Task: estimate the GGA-PBEsol result for tetragonal VNi5As (P4/mmm, no. 123).
Answer: mean atomic volume 11.8 Å³ per atom

Task: estimate the GGA-PBEsol result for Li substituting for Mg in SrMg4Y3 (P4/mmm) (1 in 16).
Answer: substitutional energy 0.42 eV